Computed values

We ran r2SCAN+rVV10 on the reaction Al-O + CH3OH → Al-OCH3 + H-O of one molecule with one Al-O bond in amorphous Al2O3 (at one 1.73 Å bond picked for a low transition state, with the attacked Al bonded to 4 O, and the leaving O to 3 Al at angles of 127° and 134° to the bond) (remark: this method missed its lab check on reaction energies; a learned potential made the glass; other bonds change too; the search is unsure in glasses with a metal; the attacked bond doesn't fully break; includes a lasting rearrangement of the glass) and found that its ΔEr with respect to the isolated gas molecule and the empty glass host (exothermic if < 0) is 0.66 eV.
When a free-standing β-Ga₂O₃ (2̄01) slab (C2/m phase) with 6 cation layers (indexing cell 12.2 × 3.0 × 5.8 Å, surface cell 2×1, H₂O coverage per face: 1 per 45 Å²) is calculated with r2SCAN on r2SCAN+rVV10 geometries (remark: not checked against measurements; sensitive to the arrangement of H), the magnitude of the vacuum potential step across the slab is 0.01 eV.
We ran transition-state theory on r2SCAN+rVV10 on the reaction Zr(NMe2)4 → Zr(NMe2)3* + NMe2* (Zr(NMe2)4 = tetrakis(dimethylamido)zirconium) at a full inhibitor layer of acetylacetone (enol) (bound by Hacac → C5H7O2* + ½ H2; 2.7 per nm²) on bare W(110) (1.48 nm² cell, gas at 10 Pa) (remark: not checked against measurements; from a constrained structure, not a true saddle; the inhibitors move aside, over an unknown barrier; the product can fall back, so it assumes a further step that takes 1 s; with estimated vibrations) and found that its log10 of the site-normalised net rate (s⁻¹) at 150 °C, parallel reactions not considered is -32.0, its log10 of the site-normalised net rate (s⁻¹) at 250 °C, parallel reactions not considered is -29.8 and its log10 of the site-normalised net rate (s⁻¹) at 350 °C, parallel reactions not considered is -28.3.
We ran detailed balance with unit sticking on RPBE//rev-vdW-DF2 on RhF₄ adsorbed on the Al/Rh-terminated RhAl(110) surface (remark: the same calculation in rev-vdW-DF2 missed its lab check on binding energies) and found that its lg(k_des/s⁻¹) at T = 200 °C is -36.1, its lg(k_des/s⁻¹) at T = 300 °C is -26.6 and its lg(k_des/s⁻¹) at T = 400 °C is -20.0.
We ran DFT-r2SCAN on an isolated [001] nanowire with a diameter of 1.28 nm, made of Mo1 Si2 (I4/mmm, No. 139) (75 atoms per unit cell, composition Mo₂₅Si₅₀) and found that its fractional coordination loss 1 − ⟨Z⟩/Z_bulk of the ideal cut (neighbors within 3.13 Å) is 16 % and its ratio of undercoordinated to total atoms Nuc/N_tot for the ideal bulk truncation is 64 %.
When planar-constrained hexagonal h-Al₀.₇₅Sc₀.₂₅N with 2.08% of the cations replaced by Ca and 2.08% by Zr (stress-free, Al₃₄Sc₁₂ZrCaN₄₈ SQS supercell, one configuration) is calculated with DFT-r2SCAN (remark: not checked against measurements), the total energy difference with respect to the wurtzite phase is 124.3 meV per formula unit.
We ran PBE0-D3(BJ)//ωB97X-D3(BJ) on gas-phase Si₂H₆ activation by Ni(CO)₃ through oxidative addition to yield Ni(SiH₃)₂(CO)₃ (remark: the same calculation in ωB97M-V missed its lab check on transition metals' reaction enthalpies; the bond is only partly broken in the product) and found that its 298 K reaction enthalpy is -28.1 kJ mol⁻¹.
When polar o-ZrO₂ co-doped on the cation sublattice with Lu (12.5%) and Nb (12.5%) (0 GPa, Zr₂₄Lu₄Nb₄O₆₄ quasirandom supercell, single configuration, single domain, 1-axis on the long axis, 3-axis on the polarization vector as defined from cubic fluorite) is calculated with DFT-PBEsol (remark: not checked against measurements), the C44 is 78 GPa, the C55 is 78 GPa and the C66 is 115 GPa.
When the etch step (*Si)2(*SiBr)SiBr + H(g) → Si-H-Si, with the radical bridging the two atoms whose bond has parted (H• breaking the Si-Si dimer bond) on Si(100) 2×1 with both atoms of every dimer bearing one Br (lateral cell area of 1.18 nm²) is calculated with r2SCAN+rVV10, the zero-point vibrational energy correction to the adsorption energy before reaction is 0.03 eV.
When an adlayer of acac on Al/Co-terminated CoAl(110) (1.6 nm² cell, acac: acetylacetonate) is calculated with r2SCAN+rVV10//rev-vdW-DF2 (remark: not checked against measurements; the program warned about an electronic state; the slab's lower magnetic state isn't used), the E_f/adsorbate (mean) at 0.6 per nm², gas references CH₄, H₂O and H₂ is 3.97 eV and the E_f/adsorbate (mean) at 1.9 per nm², gas references CH₄, H₂O and H₂ is 3.94 eV.
When the reaction C5H13O3Si* + H2O → C5H14O3Si + OH* at a full inhibitor layer of trimethoxy(propyl)silane (bound by Si(nPr)(OMe)3 + H* → SiC5H13O2* + CH4O; 2.0 per nm²) on non-crystalline TiO₂ with 4.1 surface OH groups per square nanometer (lateral cell area: 1.46 nm²) is calculated with r2SCAN+rVV10 (remark: one patch of a glass that a learned potential made; the reference surface relaxed to a lower form), the ZPE(TS) − ZPE(separated reactants) is 0.02 eV.
We ran r2SCAN+rVV10 on a freestanding (001)-oriented HfO₂ thin film 6 cation layers thick, cut from the ferroelectric orthorhombic Pca2_1 phase (bulk polarization along c, N in place of O on the positive termination and H⁺ bound to the negative one, 1 of each per 26 Å² cell) (remark: not checked against measurements) and found that its average bond length of 2-fold coordinated O at the positive polar surface is 1.97 Å, its mean QTAIM charge of O with 2 nearest-neighbour cations at the polarisation's positive face is -1.25 e, its average bond length of 4-fold coordinated O at the positive polar surface is 2.20 Å and its mean QTAIM charge of O with 4 nearest-neighbour cations at the polarisation's positive face is -1.37 e.
When Sc-doped wurtzite GaN with Sc on 8.33% of cation sites ((0001) film, biaxial strain ε = 0%, one quasi-random cation arrangement in a Ga₄₄Sc₄N₄₈ cell) is calculated with DFT-PBEsol (remark: not checked against measurements), the electromechanical coupling coefficient k_t² is 2.5 %.
We ran PBEsol on r2SCAN geometries on an added Mo atom in a-Zn₂SiO₄ (q = +3, cell-to-cell mean) (remark: not checked against measurements; a learned potential made the glass; a saddle is unconfirmed) and found that its Em (10 Å, from lowest-energy site) is 3.77 eV.
We ran RPBE on fcc La (remark: the structure isn't fully relaxed; the lattice has imaginary phonons at 295 K in one or more functionals) and found that its cell parameter a is 5.383 Å. In experiments on it, a = 5.303 Å (β (fcc), above 310 °C).
We ran DFT-r2SCAN on B-doped wurtzite Al₀.₇₅Sc₀.₂₅N with B on 2.08% of cation sites (fully relaxed, one Al₃₅Sc₁₂BN₄₈ SQS, uniform switching through the layered hexagonal (P6_3/mmc) structure) (remark: not checked against measurements) and found that its polarization reversal barrier is 128.6 meV per formula unit and its energy offset of the reversed-polarization state from the starting state, without dopant migration is 1.1 meV per formula unit.